Computed values

MnP-type CrP, (100) slab, film thickness 7.9 Å
functional: PBE
remark: doubtful
near-Fermi-level density of states (DOS, window half-width ≈ 0.2 eV): 0.992 states/eV per atom

rock-salt SrO, (001) slab, film thickness 15.4 Å
functional: r2SCAN
remark: doubtful: it includes the strain energy of another functional's geometry
surface energy σ: 0.61 J m⁻²

NbPtSSe3 (#156), neutral native S interstitial (S(i)), 24-atom supercell, elemental reference states
functional: PET-OMat-S (machine-learned potential)
remark: doubtful: it includes the strain energy of another functional's geometry
formation enthalpy: 1.86 eV

PtS2 (#164), sheet, 5-layer stack
functional: PBE+D3(BJ)
average nearest-neighbor distance: 2.390 angstrom
z_max − z_min of the atomic positions: 21.30 angstrom
average spacing between neighboring layers: 4.715 angstrom

Pd3Pt5Ge4Si4 (#8)
functional: PBE
near-Fermi-level density of states (DOS, window half-width ≈ 0.4 eV): 0.279 states/eV per atom
excess enthalpy over a mechanical mixture of Pmn21 Pd2GeSi and Pmn21 Pt2GeSi: -17.01 meV atom⁻¹

TiSiN2O (#9)
functional: LDA
remark: doubtful
direction-averaged hole mass mh (harmonic mean): 2.006 m0

ZnGe2SiTe2 (#160), neutral vacant Ge site (Va(Ge)) (next to 3 Ge and 1 Zn), 24-atom supercell, elemental reference states
functional: PET-OMat-S (machine-learned potential)
remark: doubtful: it includes the strain energy of another functional's geometry
formation enthalpy: 1.28 eV

Zn7S4Se2Te (#160)
functional: LDA+U
calculated maximum gap around the Fermi energy: 0.319 eV
calculated HOMO-LUMO gap: 0.319 eV

BeSiP2 (#160)
functional: PBEsol
elastic modulus C33: 192.1 GPa
elastic modulus C44: 61.65 GPa

MgHg2STe2 (P3m1), (11-20) surface, 6.7 Å film
functional: PBEsol+D3(BJ)
ionization potential (IP): 5.37 eV

Ag2O3 (Fdd2), neutral O vacancy (2-fold site), 30-atom cell, O-rich
functional: PBEsol
formation enthalpy: 0.55 eV

GeSi2 (#8)
functional: r2SCAN
calculated maximum gap around the Fermi energy: 0.706 eV
calculated HOMO-LUMO gap: 0.706 eV

K2Na2PCl (#31)
functional: PBEsol
remark: doubtful: the gap is so narrow that the bands may be crossed or inverted
calculated band gap: 0.10 eV

SiO2 (#5), neutral Cu at an interstitial site (Cu(i)), cell size N_atoms = 36
functional: r2SCAN
net spin magnetic moment per cell: 1 Bohr magnetons
highest spin magnetic moment among all atomic sites: 0.260 Bohr magnetons

ZrN, (10-10) film, ≈8 Å thick, N → P substitution at the outermost N sites
functional: PBE
near-Fermi-level density of states (DOS, window half-width ≈ 0.2 eV): 0.458 states/eV per atom

Ge (#63)
functional: GFN1-xTB (tight binding)
calculated band gap: 0.00 eV

L10 NiCu (#123)
functional: PBEsol
remark: doubtful
near-Fermi-level density of states (DOS, window half-width ≈ 0.2 eV): 1.141 states/eV per atom

Mg3STe2 (#164), (11-20) slab, film thickness 4.0 Å
functional: WC
remark: doubtful: it includes the strain energy of another functional's geometry
surface energy σ: 0.51 J m⁻²

K2PtS2 (#71), (010) slab, film thickness 6.9 Å
functional: PBE
remark: doubtful: it includes the strain energy of another functional's geometry
surface energy σ: 0.44 J m⁻²

Ge2SbAlTe5 (#156), Zn atom occupying an Al lattice site (Zn(Al)), 1 out of 4
functional: MACE-MPA-0 (machine-learned potential)
remark: doubtful: it includes the strain energy of another functional's geometry
substitutional energy: 0.22 eV

PdF4 (#109), (110) slab, film thickness 9.3 Å
functional: HSE06
calculated band gap: 1.50 eV

anti-PbCl2-type Rb2S, (010) slab, film thickness 5.0 Å
functional: SCAN
remark: doubtful: it includes the strain energy of another functional's geometry
surface energy σ: 0.21 J m⁻²

SiGe3N4O2 (P1)
functional: SevenNet-0+D3(BJ) (machine-learned potential)
S-wave velocity of the polycrystalline material: 3.785 km/s
Debye temperature from elastic constants: 524.3 K

InAs, (110) film, ~9 Å thick
functional: PBEsol
electron affinity (EA): 4.08 eV